Relaxed structures from a DFT study of SiH3SiHSiH3 adsorbed on Co/Si-terminated CoSi(100) precovered with 1.9 (EtCp) per nm²

They can include metastable forms and reference structures, such as a clean host or a free molecule. Learned potentials proposed many of the starting structures, and made any amorphous part.

A slab (C21Co64H34Si67), relaxed in rev-vdW-DF2 with the first 64 atoms held:
186
Lattice="12.4992 0 0 0 12.4992 0 0 0 25" pbc="T T F"
Co 0 2.219 6
Co 6.25 2.219 6
Co 3.125 5.344 6
Co 9.374 5.344 6
Co 0 8.469 6
Co 6.25 8.469 6
Co 3.125 11.594 6
Co 9.374 11.594 6
Si 0.983 0 6.055
Si 7.232 0 6.055
Si 4.107 3.125 6.055
Si 10.357 3.125 6.055
Si 0.983 6.25 6.055
Si 7.232 6.25 6.055
Si 4.107 9.374 6.055
Si 10.357 9.374 6.055
Si 4.687 0.58 6.874
Si 10.937 0.58 6.874
Co 2.468 1.562 6.929
Co 8.718 1.562 6.929
Si 1.562 3.704 6.874
Si 7.812 3.704 6.874
Co 5.593 4.687 6.929
Co 11.842 4.687 6.929
Si 4.687 6.829 6.874
Si 10.937 6.829 6.874
Co 2.468 7.812 6.929
Co 8.718 7.812 6.929
Si 1.562 9.954 6.874
Si 7.812 9.954 6.874
Co 5.593 10.937 6.929
Co 11.842 10.937 6.929
Co 4.687 2.468 8.21
Co 10.937 2.468 8.21
Co 1.562 5.593 8.21
Co 7.812 5.593 8.21
Co 4.687 8.718 8.21
Co 10.937 8.718 8.21
Co 1.562 11.842 8.21
Co 7.812 11.842 8.21
Si 0.58 1.562 8.264
Si 6.829 1.562 8.264
Si 3.704 4.687 8.264
Si 9.954 4.687 8.264
Si 0.58 7.812 8.264
Si 6.829 7.812 8.264
Si 3.704 10.937 8.264
Si 9.954 10.937 8.264
Co 5.344 0 9.139
Co 11.594 0 9.139
Si 3.125 0.983 9.084
Si 9.374 0.983 9.084
Co 2.219 3.125 9.139
Co 8.469 3.125 9.139
Si 0 4.107 9.084
Si 6.25 4.107 9.084
Co 5.344 6.25 9.139
Co 11.594 6.25 9.139
Si 3.125 7.232 9.084
Si 9.374 7.232 9.084
Co 2.219 9.374 9.139
Co 8.469 9.374 9.139
Si 0 10.357 9.084
Si 6.25 10.357 9.084
Co 0.007 2.215 10.419
Co 6.264 2.228 10.426
Co 3.138 5.343 10.419
Co 9.392 5.354 10.426
Co 0.01 8.466 10.421
Co 6.278 8.478 10.421
Co 3.133 11.579 10.424
Co 9.395 11.592 10.413
Si 0.977 0.002 10.483
Si 7.239 0.009 10.477
Si 4.113 3.124 10.483
Si 10.356 3.113 10.496
Si 0.983 6.247 10.481
Si 7.244 6.267 10.5
Si 4.121 9.374 10.482
Si 10.354 9.362 10.502
Si 4.699 0.563 11.289
Si 10.949 0.551 11.337
Co 8.73 1.537 11.318
Co 2.465 1.55 11.309
Si 1.573 3.677 11.312
Si 7.835 3.7 11.289
Co 11.858 4.645 11.316
Si 4.722 6.831 11.288
Si 10.942 6.795 11.325
Co 2.48 7.817 11.313
Si 1.573 9.92 11.315
Si 7.842 9.938 11.307
Co 5.589 10.943 11.334
Co 11.841 10.919 11.341
Co 5.588 4.692 11.351
Co 8.734 7.796 11.386
Co 4.746 2.425 12.617
Co 10.96 2.437 12.597
Co 1.601 5.596 12.589
Co 7.854 5.606 12.597
Co 4.753 8.701 12.599
Co 10.961 8.688 12.606
Co 1.574 11.801 12.58
Co 7.847 11.865 12.568
Si 3.694 4.674 12.746
Si 0.596 7.784 12.791
Si 3.7 10.832 12.805
Si 9.955 10.948 12.808
Si 0.589 1.517 12.883
Si 6.872 1.497 12.867
Si 9.985 4.68 12.872
Si 6.873 7.759 12.902
Si 3.132 0.817 13.378
Co 8.448 3.097 13.385
Si 6.357 4.008 13.426
Co 11.649 6.156 13.433
Si 3.203 7.156 13.399
Si 6.348 10.293 13.408
Co 2.302 2.993 13.528
Si 0.094 4.016 13.451
Co 8.472 9.358 13.52
Si 0.076 10.252 13.467
Co 11.64 12.359 13.542
Si 9.394 0.938 13.583
Co 5.314 6.142 13.56
Co 2.234 9.231 13.627
Co 5.294 12.394 13.568
Si 9.462 7.118 13.653
Si 4.127 2.903 14.884
H 5.6 11.741 14.929
H 5.614 6.646 14.977
H 2.32 3.132 15.084
H 12.247 6.827 15.201
H 8.666 3.372 15.384
C 9.434 8.882 15.37
H 10.433 9.311 15.358
C 10.768 12.236 15.438
C 9.563 0.629 15.555
C 11.905 0.564 15.63
Si 4.989 5.053 15.556
C 9.226 7.416 15.613
C 2.334 8.396 15.618
Si 5.04 0.855 15.658
C 8.235 9.554 15.696
C 2.679 9.796 15.69
H 3.693 10.19 15.664
H 10.722 11.186 15.719
H 0.416 0.204 15.799
H 1.767 5.535 15.841
H 3.081 7.609 15.777
H 5.249 8.791 15.84
H 8.149 10.627 15.875
H 8.625 0.238 15.967
C 11.45 1.881 16.027
C 10.077 1.908 16.06
H 10.025 6.867 16.118
H 10.575 4.706 16.238
C 7.89 7.341 16.217
C 0.998 8.259 16.18
H 12.116 2.711 16.262
C 9.178 3.054 16.349
C 0.224 7.015 16.252
C 7.307 8.579 16.262
H 6.33 1.182 16.369
C 1.606 10.46 16.359
H 6.142 4.766 16.48
H 3.937 5.629 16.46
H 7.43 6.41 16.541
C 1.016 5.762 16.61
C 0.584 9.54 16.618
H 4.183 0.16 16.682
H 0.35 4.889 16.683
C 5.928 8.947 16.703
H 1.625 11.507 16.651
H 11.859 7.149 16.922
H 5.894 10.031 16.915
H 8.332 2.718 16.975
C 9.867 4.264 16.957
H 12.128 9.757 17.097
H 9.138 5.033 17.244
H 1.532 5.888 17.575
H 5.412 7.09 17.738
H 10.431 3.977 17.858
C 5.404 8.175 17.914
H 4.368 8.468 18.141
H 6.023 8.375 18.8

A slab (C21Co64H34Si67), relaxed in rev-vdW-DF2 with the first 64 atoms held:
186
Lattice="12.4992 0 0 0 12.4992 0 0 0 25" pbc="T T F"
Co 0 2.219 6
Co 6.25 2.219 6
Co 3.125 5.344 6
Co 9.374 5.344 6
Co 0 8.469 6
Co 6.25 8.469 6
Co 3.125 11.594 6
Co 9.374 11.594 6
Si 0.983 0 6.055
Si 7.232 0 6.055
Si 4.107 3.125 6.055
Si 10.357 3.125 6.055
Si 0.983 6.25 6.055
Si 7.232 6.25 6.055
Si 4.107 9.374 6.055
Si 10.357 9.374 6.055
Si 4.687 0.58 6.874
Si 10.937 0.58 6.874
Co 2.468 1.562 6.929
Co 8.718 1.562 6.929
Si 1.562 3.704 6.874
Si 7.812 3.704 6.874
Co 5.593 4.687 6.929
Co 11.842 4.687 6.929
Si 4.687 6.829 6.874
Si 10.937 6.829 6.874
Co 2.468 7.812 6.929
Co 8.718 7.812 6.929
Si 1.562 9.954 6.874
Si 7.812 9.954 6.874
Co 5.593 10.937 6.929
Co 11.842 10.937 6.929
Co 4.687 2.468 8.21
Co 10.937 2.468 8.21
Co 1.562 5.593 8.21
Co 7.812 5.593 8.21
Co 4.687 8.718 8.21
Co 10.937 8.718 8.21
Co 1.562 11.842 8.21
Co 7.812 11.842 8.21
Si 0.58 1.562 8.264
Si 6.829 1.562 8.264
Si 3.704 4.687 8.264
Si 9.954 4.687 8.264
Si 0.58 7.812 8.264
Si 6.829 7.812 8.264
Si 3.704 10.937 8.264
Si 9.954 10.937 8.264
Co 5.344 0 9.139
Co 11.594 0 9.139
Si 3.125 0.983 9.084
Si 9.374 0.983 9.084
Co 2.219 3.125 9.139
Co 8.469 3.125 9.139
Si 0 4.107 9.084
Si 6.25 4.107 9.084
Co 5.344 6.25 9.139
Co 11.594 6.25 9.139
Si 3.125 7.232 9.084
Si 9.374 7.232 9.084
Co 2.219 9.374 9.139
Co 8.469 9.374 9.139
Si 0 10.357 9.084
Si 6.25 10.357 9.084
Co 0.009 2.212 10.415
Co 6.263 2.229 10.425
Co 3.134 5.345 10.418
Co 9.393 5.357 10.427
Co 0.012 8.474 10.422
Co 6.279 8.483 10.42
Co 3.13 11.583 10.418
Co 9.4 11.596 10.413
Si 7.241 0.012 10.475
Si 4.111 3.121 10.483
Si 10.358 3.112 10.491
Si 0.978 6.25 10.483
Si 7.244 6.27 10.497
Si 4.115 9.376 10.48
Si 10.359 9.368 10.512
Si 0.972 12.486 10.499
Si 10.958 0.549 11.338
Si 4.693 0.564 11.29
Co 2.461 1.547 11.312
Co 8.731 1.54 11.315
Si 1.571 3.675 11.31
Si 7.836 3.702 11.285
Co 11.859 4.645 11.307
Co 5.589 4.689 11.348
Si 4.723 6.825 11.289
Si 10.941 6.806 11.319
Co 2.486 7.789 11.317
Si 1.568 9.905 11.336
Si 7.843 9.947 11.3
Co 5.585 10.948 11.329
Co 8.731 7.803 11.381
Co 11.847 10.906 11.374
Co 4.744 2.425 12.615
Co 10.964 2.451 12.588
Co 1.598 5.592 12.584
Co 7.851 5.612 12.594
Co 4.761 8.702 12.584
Co 10.961 8.686 12.614
Co 1.568 11.778 12.598
Co 7.852 11.872 12.564
Si 3.695 4.673 12.741
Si 0.585 7.811 12.835
Si 3.711 10.845 12.814
Si 9.964 10.951 12.812
Si 0.596 1.516 12.883
Si 6.875 1.502 12.863
Si 9.979 4.688 12.858
Si 6.874 7.763 12.893
Si 3.123 0.81 13.383
Co 8.451 3.104 13.378
Si 0.089 4.02 13.443
Si 6.36 4.004 13.423
Co 11.628 6.163 13.402
Si 3.224 7.133 13.42
Si 6.343 10.302 13.398
Co 2.302 2.998 13.529
Co 2.307 9.2 13.526
Co 8.456 9.371 13.507
Co 11.64 12.385 13.525
Si 9.408 0.95 13.577
Co 5.331 6.133 13.556
Co 5.306 12.402 13.567
Si 9.452 7.136 13.657
Si 0.109 10.245 13.703
Si 4.131 2.892 14.883
H 5.581 11.716 14.917
H 5.62 6.652 14.97
H 2.324 3.14 15.088
C 9.38 8.932 15.344
H 10.365 9.385 15.326
H 8.735 3.44 15.389
C 1.956 9.786 15.449
C 10.752 12.263 15.423
Si 5.013 5.041 15.547
C 11.916 0.557 15.622
C 9.572 0.683 15.55
C 9.193 7.466 15.616
C 2.351 8.426 15.64
H 2.603 10.643 15.649
Si 5.023 0.836 15.661
C 8.18 9.6 15.668
C 0.464 9.856 15.668
H 10.661 11.216 15.697
H 0.419 0.177 15.819
H 1.823 5.637 15.82
H 8.094 10.674 15.841
H 3.369 8.131 15.899
H 5.216 9.008 15.899
H 8.632 0.311 15.976
C 11.492 1.886 16.023
C 10.121 1.95 16.053
H 10.002 6.939 16.138
C 1.179 7.662 16.083
C 0.108 8.506 16.122
H 10.682 4.74 16.214
C 7.861 7.395 16.241
H 12.178 2.699 16.263
C 9.251 3.117 16.349
C 7.269 8.63 16.271
H 0.098 10.687 16.285
H 6.3 1.139 16.406
H 3.954 5.611 16.442
H 0.162 5.814 16.375
H 11.61 8.204 16.431
H 6.165 4.761 16.474
C 1.179 6.224 16.497
H 7.417 6.468 16.598
H 4.137 0.136 16.658
C 5.916 9.029 16.763
C 9.974 4.314 16.944
H 8.408 2.802 16.99
H 5.953 10.09 17.071
H 9.265 5.098 17.238
H 5.283 7.125 17.637
H 10.546 4.019 17.838
C 5.37 8.185 17.913
C 1.632 6.026 17.951
H 2.637 6.44 18.117
H 1.662 4.956 18.208
H 4.372 8.535 18.215
H 0.942 6.531 18.643
H 6.034 8.249 18.788

A slab (C21Co64H34Si67), relaxed in rev-vdW-DF2 with the first 64 atoms held:
186
Lattice="12.4992 0 0 0 12.4992 0 0 0 25" pbc="T T F"
Co 0 2.219 6
Co 6.25 2.219 6
Co 3.125 5.344 6
Co 9.374 5.344 6
Co 0 8.469 6
Co 6.25 8.469 6
Co 3.125 11.594 6
Co 9.374 11.594 6
Si 0.983 0 6.055
Si 7.232 0 6.055
Si 4.107 3.125 6.055
Si 10.357 3.125 6.055
Si 0.983 6.25 6.055
Si 7.232 6.25 6.055
Si 4.107 9.374 6.055
Si 10.357 9.374 6.055
Si 4.687 0.58 6.874
Si 10.937 0.58 6.874
Co 2.468 1.562 6.929
Co 8.718 1.562 6.929
Si 1.562 3.704 6.874
Si 7.812 3.704 6.874
Co 5.593 4.687 6.929
Co 11.842 4.687 6.929
Si 4.687 6.829 6.874
Si 10.937 6.829 6.874
Co 2.468 7.812 6.929
Co 8.718 7.812 6.929
Si 1.562 9.954 6.874
Si 7.812 9.954 6.874
Co 5.593 10.937 6.929
Co 11.842 10.937 6.929
Co 4.687 2.468 8.21
Co 10.937 2.468 8.21
Co 1.562 5.593 8.21
Co 7.812 5.593 8.21
Co 4.687 8.718 8.21
Co 10.937 8.718 8.21
Co 1.562 11.842 8.21
Co 7.812 11.842 8.21
Si 0.58 1.562 8.264
Si 6.829 1.562 8.264
Si 3.704 4.687 8.264
Si 9.954 4.687 8.264
Si 0.58 7.812 8.264
Si 6.829 7.812 8.264
Si 3.704 10.937 8.264
Si 9.954 10.937 8.264
Co 5.344 0 9.139
Co 11.594 0 9.139
Si 3.125 0.983 9.084
Si 9.374 0.983 9.084
Co 2.219 3.125 9.139
Co 8.469 3.125 9.139
Si 0 4.107 9.084
Si 6.25 4.107 9.084
Co 5.344 6.25 9.139
Co 11.594 6.25 9.139
Si 3.125 7.232 9.084
Si 9.374 7.232 9.084
Co 2.219 9.374 9.139
Co 8.469 9.374 9.139
Si 0 10.357 9.084
Si 6.25 10.357 9.084
Co 0.004 2.216 10.417
Co 6.271 2.226 10.424
Co 3.135 5.348 10.418
Co 9.394 5.355 10.425
Co 0.007 8.456 10.422
Co 6.278 8.479 10.421
Co 3.137 11.58 10.424
Co 9.392 11.601 10.427
Si 7.242 0.013 10.484
Si 4.117 3.123 10.479
Si 10.352 3.116 10.506
Si 0.979 6.249 10.482
Si 7.247 6.267 10.492
Si 4.122 9.374 10.48
Si 10.35 9.356 10.504
Si 0.98 12.498 10.478
Si 4.704 0.567 11.289
Si 10.951 0.553 11.309
Co 2.469 1.558 11.3
Si 1.568 3.684 11.307
Si 7.852 3.691 11.31
Co 11.853 4.646 11.32
Co 5.586 4.694 11.338
Si 4.723 6.832 11.285
Si 10.937 6.795 11.33
Co 2.482 7.815 11.314
Si 1.571 9.915 11.312
Si 7.841 9.938 11.313
Co 5.586 10.946 11.335
Co 11.848 10.893 11.314
Co 8.733 1.547 11.377
Co 8.731 7.796 11.386
Co 4.763 2.43 12.621
Co 10.969 2.435 12.613
Co 1.599 5.601 12.588
Co 7.85 5.601 12.58
Co 4.752 8.699 12.601
Co 10.956 8.691 12.616
Co 1.58 11.801 12.571
Co 7.832 11.859 12.579
Si 3.696 4.68 12.731
Si 6.873 1.489 12.849
Si 0.588 7.787 12.796
Si 3.704 10.831 12.798
Si 9.951 10.942 12.841
Si 0.607 1.538 12.865
Si 9.974 4.67 12.889
Si 6.87 7.748 12.898
Si 3.125 0.827 13.36
Si 6.349 4.023 13.401
Co 11.64 6.161 13.442
Si 3.207 7.149 13.393
Si 6.34 10.291 13.41
Co 11.648 12.393 13.405
Co 2.305 3.012 13.509
Co 8.446 3.081 13.514
Si 0.095 4.034 13.457
Co 8.455 9.344 13.526
Si 0.063 10.266 13.465
Si 9.482 0.862 13.616
Co 5.313 6.132 13.564
Co 2.242 9.226 13.596
Co 5.279 12.393 13.592
Si 9.452 7.114 13.668
Si 4.134 2.864 14.875
H 5.605 6.639 14.981
H 5.517 11.731 14.966
H 2.361 3.2 15.058
H 12.18 6.792 15.215
H 11.865 0.388 15.339
C 8.168 2.249 15.412
C 9.389 8.883 15.388
H 10.374 9.341 15.375
Si 4.979 5.03 15.549
C 9.105 1.084 15.572
H 7.108 2.158 15.641
C 8.923 3.43 15.633
C 9.184 7.412 15.636
C 2.513 9.859 15.607
Si 4.777 0.73 15.717
C 2.231 8.451 15.681
C 8.182 9.548 15.697
H 3.508 10.297 15.663
H 8.493 4.412 15.829
H 5.19 8.824 15.848
H 1.733 5.578 15.896
H 2.998 7.692 15.855
H 8.092 10.622 15.869
H 8.724 0.154 16.014
C 10.352 1.666 16.099
C 10.255 3.036 16.055
C 1.332 10.542 16.075
H 0.587 2.39 16.243
H 9.974 6.854 16.15
C 7.844 7.34 16.235
C 0.877 8.294 16.154
H 1.243 11.621 16.158
C 11.559 0.845 16.346
H 11.054 3.738 16.289
C 0.151 7.027 16.267
C 7.253 8.575 16.265
H 3.911 5.588 16.447
C 0.355 9.594 16.39
H 3.659 0.06 16.464
H 6.125 4.752 16.482
H 7.395 6.413 16.584
H 5.88 0.84 16.737
C 0.979 5.81 16.662
C 5.876 8.949 16.713
H 0.341 4.921 16.771
H 11.852 9.811 16.76
C 0.249 1.599 16.928
H 11.774 7.149 16.922
H 5.859 10.029 16.949
H 11.306 12.459 16.957
H 1.105 0.937 17.114
H 1.496 5.984 17.617
H 5.331 7.078 17.71
H 12.472 2.066 17.886
C 5.347 8.159 17.91
H 4.32 8.467 18.155
H 5.978 8.326 18.795

A slab (C21Co64H34Si67), relaxed in rev-vdW-DF2 with the first 64 atoms held:
186
Lattice="12.4992 0 0 0 12.4992 0 0 0 25" pbc="T T F"
Co 0 2.219 6
Co 6.25 2.219 6
Co 3.125 5.344 6
Co 9.374 5.344 6
Co 0 8.469 6
Co 6.25 8.469 6
Co 3.125 11.594 6
Co 9.374 11.594 6
Si 0.983 0 6.055
Si 7.232 0 6.055
Si 4.107 3.125 6.055
Si 10.357 3.125 6.055
Si 0.983 6.25 6.055
Si 7.232 6.25 6.055
Si 4.107 9.374 6.055
Si 10.357 9.374 6.055
Si 4.687 0.58 6.874
Si 10.937 0.58 6.874
Co 2.468 1.562 6.929
Co 8.718 1.562 6.929
Si 1.562 3.704 6.874
Si 7.812 3.704 6.874
Co 5.593 4.687 6.929
Co 11.842 4.687 6.929
Si 4.687 6.829 6.874
Si 10.937 6.829 6.874
Co 2.468 7.812 6.929
Co 8.718 7.812 6.929
Si 1.562 9.954 6.874
Si 7.812 9.954 6.874
Co 5.593 10.937 6.929
Co 11.842 10.937 6.929
Co 4.687 2.468 8.21
Co 10.937 2.468 8.21
Co 1.562 5.593 8.21
Co 7.812 5.593 8.21
Co 4.687 8.718 8.21
Co 10.937 8.718 8.21
Co 1.562 11.842 8.21
Co 7.812 11.842 8.21
Si 0.58 1.562 8.264
Si 6.829 1.562 8.264
Si 3.704 4.687 8.264
Si 9.954 4.687 8.264
Si 0.58 7.812 8.264
Si 6.829 7.812 8.264
Si 3.704 10.937 8.264
Si 9.954 10.937 8.264
Co 5.344 0 9.139
Co 11.594 0 9.139
Si 3.125 0.983 9.084
Si 9.374 0.983 9.084
Co 2.219 3.125 9.139
Co 8.469 3.125 9.139
Si 0 4.107 9.084
Si 6.25 4.107 9.084
Co 5.344 6.25 9.139
Co 11.594 6.25 9.139
Si 3.125 7.232 9.084
Si 9.374 7.232 9.084
Co 2.219 9.374 9.139
Co 8.469 9.374 9.139
Si 0 10.357 9.084
Si 6.25 10.357 9.084
Co 0.01 2.211 10.413
Co 6.262 2.228 10.424
Co 3.134 5.345 10.417
Co 9.392 5.357 10.426
Co 0.011 8.476 10.423
Co 6.279 8.485 10.421
Co 3.13 11.582 10.418
Co 9.399 11.595 10.416
Si 7.241 0.01 10.479
Si 4.112 3.12 10.483
Si 10.358 3.112 10.486
Si 0.978 6.251 10.482
Si 7.243 6.271 10.495
Si 4.115 9.376 10.481
Si 10.358 9.369 10.514
Si 0.971 12.485 10.499
Si 10.957 0.548 11.339
Si 4.694 0.562 11.29
Co 2.462 1.545 11.31
Co 8.73 1.54 11.317
Si 1.572 3.674 11.307
Si 7.834 3.701 11.286
Co 11.86 4.646 11.301
Co 5.588 4.688 11.347
Si 4.722 6.826 11.289
Si 10.941 6.808 11.317
Co 2.485 7.79 11.316
Si 1.567 9.905 11.338
Si 7.844 9.947 11.306
Co 5.587 10.947 11.332
Co 8.73 7.803 11.38
Co 11.845 10.907 11.379
Co 4.744 2.424 12.616
Co 10.965 2.454 12.579
Co 1.597 5.592 12.582
Co 7.848 5.612 12.59
Co 4.759 8.702 12.585
Co 10.96 8.684 12.616
Co 1.567 11.777 12.599
Co 7.854 11.872 12.575
Si 3.694 4.671 12.738
Si 9.977 4.69 12.842
Si 0.583 7.811 12.834
Si 3.709 10.843 12.815
Si 9.964 10.949 12.824
Si 0.594 1.516 12.873
Si 6.875 1.502 12.866
Si 6.872 7.761 12.894
Si 3.122 0.809 13.38
Co 8.45 3.105 13.379
Si 0.089 4.02 13.436
Si 6.358 4.006 13.425
Co 11.627 6.161 13.398
Si 3.22 7.132 13.418
Si 6.343 10.3 13.404
Co 2.3 2.996 13.524
Co 2.302 9.198 13.53
Co 8.456 9.361 13.518
Co 11.639 12.388 13.53
Si 9.416 0.959 13.578
Co 5.327 6.132 13.554
Co 5.303 12.4 13.568
Si 9.451 7.128 13.655
Si 0.104 10.247 13.706
Si 4.125 2.891 14.882
H 5.572 11.706 14.915
H 5.614 6.653 14.966
H 2.316 3.137 15.081
H 10.366 9.357 15.337
H 8.651 3.425 15.409
C 9.385 8.897 15.357
Si 4.972 5.053 15.54
C 1.947 9.777 15.455
C 10.755 12.325 15.454
C 11.947 0.583 15.618
C 9.604 0.784 15.564
C 9.197 7.425 15.621
C 2.332 8.414 15.645
Si 5.01 0.83 15.659
C 8.184 9.563 15.685
C 0.455 9.859 15.675
H 2.6 10.629 15.658
H 10.634 11.279 15.727
H 0.438 0.175 15.817
H 1.763 5.622 15.814
H 3.348 8.113 15.905
H 5.216 8.955 15.905
H 8.099 10.636 15.862
H 8.661 0.45 16.015
C 11.569 1.94 15.966
C 10.203 2.059 15.99
H 10.002 6.882 16.137
C 1.153 7.658 16.085
C 0.091 8.512 16.129
H 12.278 2.746 16.159
C 9.408 3.295 16.239
H 10.059 4.184 16.185
C 7.863 7.354 16.243
C 7.271 8.589 16.278
H 0.092 10.693 16.287
H 6.283 1.121 16.414
H 3.888 5.627 16.399
H 0.107 5.825 16.383
H 11.593 8.218 16.445
H 6.098 4.791 16.499
C 1.134 6.218 16.498
H 4.114 0.13 16.649
H 7.421 6.424 16.594
C 5.916 8.985 16.769
H 5.947 10.048 17.071
H 7.926 2.431 17.593
C 8.636 3.269 17.564
H 8.067 4.199 17.705
H 5.297 7.081 17.655
C 1.598 6.011 17.947
C 5.375 8.144 17.924
H 2.611 6.41 18.103
H 1.616 4.94 18.202
H 4.374 8.489 18.224
H 9.334 3.157 18.407
H 0.923 6.524 18.647
H 6.038 8.219 18.799
